Computed values

Formula; Symmetry; Case; Theory; Remark; Result
InGa2P3; R3; neutral P-on-Ga antisite (site 1 of 2), 24-atom cell, from the pure elements; PBEsol; -; energy of formation 2.24 eV
Fe₃Ni₅; R3m; (112̄0) slab, slab thickness = 6.2 Å; r2SCAN; -; surface energy σ 2.35 J/m^2
SrNi₂Al₉; P6/mmm; V_Al⁰ (2-fold site), relative to the pure elements, supercell of 24 atoms; PET-OMat-S (machine-learned potential); -; energy of formation 1.01 eV
LaAu5Ga2Sn; P4/mmm; Cu substituting for Ga, 1 in 8; r2SCAN; -; N(E) within ~0.4 eV of EF 0.390 states/eV per atom
MoPt2-type WPt₂; -; (0 1 0) slab, slab thickness = 3.9 Å; r2SCAN; -; "mean nearest-neighbor separation 2.674 Å; slab thickness d between the centres of the outermost atoms 2.741 Å; separation of the closest pair of atoms 2.674 Å"
NiAgCu₂Al₆; Cm; V_Al⁰ (site 4 of 6), 30-atom supercell; vdW-DF2; -; N(E) within ~0.4 eV of EF 0.236 states/eV per atom
CoNi₄Al₅; C2/m; (1 0 0) slab, slab thickness = 11.7 Å; r2SCAN; -; surface energy σ 2.13 J/m^2
CeNi₂Si₂; I4/mmm; (1 0 0) slab, slab thickness = 8.0 Å; r2SCAN; -; net magnetization 0.14 μ_B/atom
KNaPdSe2; Cmc21; -; PET-OMAD-S (machine-learned potential); -; E_form -0.84 eV/atom
Pb₃ZnSSe₃; Amm2; -; PBEsol; doubtful: the gap is so narrow that the bands may be inverted; mh* (harmonic average over directions) 0.190 m0
LaAuPt2; Cmcm; -; r2SCAN; -; "ρ 14.37 g/cm3; mean nearest-neighbor separation 2.795 Å; cell parameter a 4.280 Å; lattice parameter b 11.04 Å; unit-cell edge length c 7.101 Å; average nearest-neighbor distance around Pt (CN = 5) 2.763 Å"
La₃YCu₄S₄Te₄; P1; -; HSE06; -; "Hill-averaged shear modulus GH 32.81 GPa; polycrystalline Young's modulus (Hill) 84.19 GPa; ΔH_mix relative to YCuSTe (P21/c) and LaCuSTe (P21/c) 2.233 meV atom⁻¹; Poisson's ratio (Hill) 0.283; longitudinal sound speed in the polycrystalline material 4.160 km/s; S-wave velocity of the polycrystalline material 2.288 km/s"
ZrNiAuAl; -; (101̄0) surface slab, approximately 11 Å thick; r2SCAN; -; N(E) within ~0.2 eV of EF 0.592 states/eV per atom
Al₅S₈; F4̄3m; -; r2SCAN; -; N(E) within ~0.4 eV of EF 0.406 states/eV per atom
Ca₃Zn₂Cd₂; Immm; -; r2SCAN+D4; -; N(E) within ~0.4 eV of EF 0.619 states/eV per atom
CuAlTe2; I-42d; Nb substituting for Cu, 1 in 8; AM05; doubtful: it includes the strain energy of another functional's geometry; substitution energy E_sub 3.19 eV
Mo₃Se₃I; R3̄; V_I⁰, relative to the pure elements, supercell of 28 atoms; r2SCAN+SOC; doubtful: it includes the strain energy of another functional's geometry; energy of formation 2.74 eV
Ta₄SiSe₈; F4̄3m; (0 0 1) slab, slab thickness = 15.5 Å; rVV10; -; N(E) within ~0.2 eV of EF 0.351 states/eV per atom
TiNb₄Mo₅; P4/mmm; (1 1 0) slab, slab thickness = 6.8 Å; r2SCAN+rVV10+SOC; doubtful; N(E) within ~0.2 eV of EF 0.988 states/eV per atom
TlCNS; Pbcm; (010) surface, 10.0 Å film; HSE06; -; computed minimum direct energy gap 3.175 eV
CoNi2AuN; P4/mmm; Sn substituting for Co, 1 in 6; r2SCAN; -; "N(E) within ~0.4 eV of EF 0.640 states/eV per atom; spin polarization near EF -33.63 %; total spin moment ms of the cell 9.292 μB; largest single-site spin moment (m_max) 1.770 μB"
Ca₃PdGa₃Sn₂; P6̄2m; -; optB88-vdW; -; N(E) within ~0.4 eV of EF 0.405 states/eV per atom
chromium(V) fluoride (CrF₅); Pbcm; Ta_Cr, 1/4 substitution; r2SCAN+rVV10; -; "total spin moment ms of the cell 3 μB; largest single-site spin moment (m_max) 0.879 μB"
Mg₂LaAg; F4̄3m; Zn_Mg (next to 4 Ag and 4 Mg), 1/16 substitution; PET-OMat-S (machine-learned potential); -; substitution energy E_sub 0.23 eV
ScPtAg; P4/nmm; -; r2SCAN+SOC; -; N(E) within ~0.4 eV of EF 0.493 states/eV per atom
SrIrRh₂In₄; C2/m; -; r2SCAN; -; volume per atom 21.5 Å³/atom
Pt₂Co₃Cu₃; C222; -; mBEEF; doubtful: the cell isn't fully relaxed; "N(E) within ~0.4 eV of EF 0.636 states/eV per atom; spin polarization near EF -54.33 %; largest single-site spin moment (m_max) 2.108 μB"
CaRuIrSi2; I-4m2; -; PBEsol; -; lowest zone-center optical phonon frequency (negative if imaginary) 161.3 1/cm
BaAlSiF; P4/nmm; (1 0 0) slab, slab thickness = 16.8 Å; r2SCAN; -; surface energy σ 0.74 J/m^2
Sn5S8Se2; C2/m; sheet, 1 layer; HSE06+D3(BJ); -; "computed minimum direct energy gap 1.796 eV; mh* (harmonic average over directions) 0.402 m0"
NbWCo₆; P6̄m2; V_Co⁰ (site 2 of 2), 24-atom supercell; r2SCAN; -; "N(E) within ~0.4 eV of EF 0.682 states/eV per atom; spin polarization near EF -23.32 %; largest single-site spin moment (m_max) 0.768 μB"
Ca₂Pd₂Bi; C2/c; (0 1 0) slab, slab thickness = 5.6 Å; PBEsol; -; computed energy band gap 0.00 eV